Simulation summary

wurtzite AlN / GGA-PBEsol / computed E_gap 4.08 eV; vs lab value: band gap 6.0 eV (direct)